| compound | system | method | remark | result |
|---|---|---|---|---|
| SiIN(CH3)2 adsorbed on Si-terminated ZrSi2(021) (axes c < a < b) | - | optB88-vdW//rev-vdW-DF2 | the same calculation in rev-vdW-DF2 missed its lab check | formation energy relative to CH₄(g), NH₃(g), SiH₄(g), HI(g) and H₂(g) -0.59 eV |
| Ir(211) with adsorbed cyclo-CCH₂CH₂CHCHCH₂CH₂CH | - | r2SCAN+rVV10//rev-vdW-DF2 | the same calculation in rev-vdW-DF2 missed its lab check | formation energy relative to CH₄(g) and H₂(g) 5.76 eV |
| N on O's site in amorphous Ga2O3 | mean over sites, Fermi level at the conduction band minimum, against ½N2 and ½O2 | hybrid DFT (HSE06) | a learned potential made the glass; not checked against measurements, and a related check on crystals missed; a single hole may be bound too weakly | energy of formation for charge state 0 4.71 eV |
| Rh(111) with adsorbed cyclo-CCH(O)CH₂CH₂CCHCHCH | - | r2SCAN+rVV10//rev-vdW-DF2 | the same calculation in rev-vdW-DF2 missed its lab check; the slab's lower magnetic state isn't used | formation energy referenced to gas-phase H₂O, CH₄ and H₂ 7.86 eV |
| (CH3)3CN adsorbed on Mo(321) | - | rev-vdW-DF2 | this method missed its lab check | formation energy referenced to gas-phase CH₄, NH₃ and H₂ 0.82 eV |
| SiClCH₂CHCH₂/CoSi₂(111) (Si-terminated) | - | r2SCAN+rVV10//rev-vdW-DF2 | the same calculation in rev-vdW-DF2 missed its lab check | E_f (vs. CH₄(g), SiH₄(g), HCl(g), H₂(g)) 0.89 eV |
| Ti(cyclo[CCHCHCHCH])(CH3)2Cp adsorbed on Al-terminated Al3Ti(110) | - | optB88-vdW//rev-vdW-DF2 | the same calculation in rev-vdW-DF2 missed its lab check | E_form (ref. Ti(s), CH₄(g), H₂(g)) 10.69 eV |
| oxygen interstitial (O_i) in a-In-Ga-Zn-O with In:Ga:Zn = 1:1:2 | site whose q = 0 relaxed structure is a peroxide, cation distances 1.94 Å (Ga), 1.98 Å (Zn) and 2.24 Å (Zn) for one O, 2.09 and 2.22 Å (both Zn) for the other, n-type limit with E_F at the CBM, ½O₂ reservoir | DD-PBE0 | a learned potential made the glass; not checked against measurements, and a related check on crystals missed; a single hole may be bound too weakly; one site in one model | energy of formation for charge state -1 -0.22 eV |
| H* on Al/Ni-terminated NiAl(110) | - | r2SCAN+rVV10//rev-vdW-DF2 | the same calculation in rev-vdW-DF2 missed its lab check | reaction energy of formation from gaseous H₂ -0.45 eV |
| adsorbed Si(CH₃)(OC(CH₃)(CHC(CH₃)(O))) species on the (111) facet of Ni | - | rev-vdW-DF2 | this method missed its lab check | E_f (vs. CH₄(g), SiH₄(g), H₂O(g), H₂(g)) 2.70 eV |
| fluorine interstitial (F_i) in a-In-Ga-Zn-O with In:Ga:Zn = 5:1:6 | site where it relaxes to a fluoride ion in charge state -1, F coordinated to two Zn atoms at 1.98 and 2.02 Å, E_F at the CBM, relative to ½F₂ | DFT (r2SCAN) | a learned potential made the glass; not checked against measurements; one site in one model | energy of formation for charge state -1 -3.24 eV |
| substitutional hydrogen on an oxygen site (H_O) in amorphous InGaZnO₄ | site-averaged, Fermi level at the conduction band minimum (n-type limit), ½O₂ and ½H₂ references | DD-PBE0 | a learned potential made the glass; not checked against measurements; some of its traps are shallow in r2SCAN, and may ionise in a larger cell | energy of formation for charge state -1 4.37 eV |
| cyclo[CH(SiH₂)CHCHCHCH] on Si-terminated IrSi(011) (axes b < a < c) | - | optB88-vdW//rev-vdW-DF2 | the same calculation in rev-vdW-DF2 missed its lab check | formation energy referenced to gas-phase SiH₄, CH₄ and H₂ 3.49 eV |
| SiHN(CH3)2 adsorbed on Si-terminated TiSi(210) (axes b < c < a) | - | r2SCAN+rVV10//rev-vdW-DF2 | the same calculation in rev-vdW-DF2 missed its lab check | E_f (vs. CH₄(g), NH₃(g), SiH₄(g), H₂(g)) 0.59 eV |
| Ru(0001) with adsorbed cyclo-CCHCH(O)CH₂CH₂CH | - | r2SCAN+rVV10//rev-vdW-DF2 | the same calculation in rev-vdW-DF2 missed its lab check | formation energy referenced to gas-phase H₂O, CH₄ and H₂ 5.52 eV |
| PO/NiSi₂(111) (Si-terminated) | - | r2SCAN+rVV10//rev-vdW-DF2 | the same calculation in rev-vdW-DF2 missed its lab check | formation energy referenced to gas-phase H₂O, PH₃ and H₂ -1.07 eV |
| CH₂CCH on the Ni/Si-terminated NiSi(010) surface (b < a < c setting) | - | optB88-vdW//rev-vdW-DF2 | the same calculation in rev-vdW-DF2 missed its lab check | formation energy relative to CH₄(g) and H₂(g) 2.54 eV |
| interstitial O in amorphous In2O3 | at a site where it rests at charge 0 as a peroxide ion, with O bonded to In at 2.13 Å, In at 2.32 Å, and O bonded to In at 2.18 Å, In at 2.20 Å, In at 2.47 Å, Fermi level at the conduction band minimum, against ½O2 | DFT (r2SCAN) | a learned potential made the glass; not checked against measurements, and a related check on crystals missed; one site in one model | energy of formation for charge state -2 -0.65 eV |
| fluorine interstitial (F_i) in a-In-Ga-Zn-O with In:Ga:Zn = 4:2:3 | mean over sites, E_F = E_c, versus ½F₂ | DFT (r2SCAN) | a learned potential made the glass; not checked against measurements | energy of formation for charge state -1 -3.18 eV |
| chlorine substituting for oxygen in amorphous indium zinc oxide with In:Zn = 1:3 | former O site (originally 3 × Zn at 1.98/2.03/2.04 Å, 1 × In at 2.06 Å), E_F at CB edge, vs. 1/2 Cl₂ and 1/2 O₂ | HSE06 (relaxed in HSE06) | a learned potential made the glass; not checked against measurements; one site in one model; the ion has left its site, so it's more like an interstitial near a neutral vacancy | energy of formation for charge state -1 3.00 eV |
| N on O's site in amorphous In-Ga-Zn oxide (In:Ga:Zn = 3:1:1) | mean over sites, Fermi level at the conduction band minimum, against ½N2 and ½O2 | HSE06 (relaxed in HSE06) | a learned potential made the glass; not checked against measurements, and a related check on crystals missed | energy of formation for charge state +1 5.19 eV; energy of formation for charge state 0 4.64 eV; energy of formation for charge state -1 4.11 eV |
| Ti(HN(CH3)2)(N(CH3)2)2(NH2)Cp adsorbed on N/Ti-terminated TiN(100) | - | rev-vdW-DF2 | this method missed its lab check | reaction energy to form it from solid titanium and gaseous CH₄, NH₃ and H₂ 7.88 eV |
| Ti(cyclo[CCHCHCHCH]) adsorbed on Si-terminated C54-TiSi2(111) precovered with 2.2 Ti(Cp) per nm² | simulation cell of 1.82 nm² in the surface plane | rev-vdW-DF2 | this method missed its lab check on clean surfaces | E_form (ref. Ti(s), CH₄(g), H₂(g)) 4.71 eV |
| OCHNCHC(O)O(ads) on Cu(111) | - | RPBE//rev-vdW-DF2 | the same calculation in rev-vdW-DF2 missed its lab check | E_f (vs. H₂O(g), CH₄(g), NH₃(g), H₂(g)) 7.91 eV |
| O at an interstitial site in amorphous In-Ga oxide (In:Ga = 1:1 at. ratio) | at a site where it rests at charge 0 as a peroxide ion, with O bonded to Ga at 1.92 Å, In at 2.27 Å, and O bonded to Ga at 1.91 Å, Ga at 2.05 Å, Fermi level at the conduction band minimum, against ½O2 | DFT (r2SCAN) | a learned potential made the glass; not checked against measurements, and a related check on crystals missed; one site in one model | energy of formation for charge state 0 0.74 eV; energy of formation for charge state -2 -0.31 eV |
| Cp adsorbed on Si-terminated Mo3Si(110) | - | rev-vdW-DF2 | this method missed its lab check | formation energy relative to CH₄(g) and H₂(g) 5.17 eV |
| near-interface oxygen vacancy in a-SiO₂/a-InGaZnO₄, structural model 2 | 0.5 Å from interface 2 in a-InGaZnO₄, coordinated by 2 In and 1 Si, E_F at the a-InGaZnO₄ VBM, chemical potential referenced to O₂ molecules | HISS | one site in one model; the defect moves or rebonds away from this site; not converged with the cell's size; a lower structure may be missing; not checked against measurements | formation energy for a defect charge of +2 -2.11 eV |
| N on O's site in amorphous In-Ga-Zn oxide (In:Ga:Zn = 2:3:1) | at an O site originally bonded to Ga at 1.94 Å, Ga at 2.06 Å, In at 2.23 Å, In at 2.37 Å, Fermi level at the conduction band minimum, against ½N2 and ½O2 | HSE06 (relaxed in HSE06) | a learned potential made the glass; not checked against measurements, and a related check on crystals missed; one site in one model | energy of formation for charge state +1 5.08 eV; energy of formation for charge state 0 4.81 eV; energy of formation for charge state -1 3.45 eV |
| extra H atom at an interstitial site near the amorphous HfO₂/amorphous In₃GaZn₂O₈ interface | 1.7 Å from interface 1 on the amorphous HfO₂ side, bonded to 1 O when charged +1 and to 1 In + 1 Zn when charged -1, E_F at the valence-band top of amorphous In₃GaZn₂O₈, relative to molecular H₂ | hybrid DFT (HSE06) | one site in one model; not checked against measurements | formation energy for a defect charge of +1 -3.06 eV |
| interstitial H atom close to the interface between SiO₂ and Si(001) (model no. 2) | 5.3 Å into the amorphous SiO2 from interface 1, bonded to 1 O at charge +1, bonded to 1 Si at charge -1, Fermi level at the VBM of Si, against H2 molecules | DFT (r2SCAN) | one site in one model; not checked against measurements | formation energy for a defect charge of +1 1.20 eV; formation energy for a defect charge of 0 2.26 eV |
| V_O near the interfaces of SiO₂ on polar-terminated GaN | 1.8 Å into the amorphous SiO2 from interface 2, the N face, (000-1), of GaN against SiO2, at a site bonded to 1 Ga + 1 Si, Fermi level at the VBM of GaN, against O2 molecules | HISS | one site in one model; the defect moves or rebonds away from this site; not converged with the cell's size; not checked against measurements | formation energy for a defect charge of +2 -0.41 eV; formation energy for a defect charge of +1 2.66 eV |
| adsorbed C atom on the mixed Al–Sc termination of Al₃Sc(111) in the presence of preadsorbed N (13.8 atoms nm⁻²) | simulation cell of 1.16 nm² in the surface plane | RPBE//rev-vdW-DF2 | the same calculation in rev-vdW-DF2 missed its lab check on clean surfaces; the surface itself rearranges; the layer rearranges into a higher form than its reference, and a lower one may exist; an adsorbed atom has sunk below the surface; an adsorbed state may be short-lived; the layer has a lower arrangement that the search missed; the layer is metastable | formation energy relative to CH₄(g) and H₂(g) 3.02 eV; change in adsorption energy relative to the clean surface (positive = weaker binding) 1.18 eV |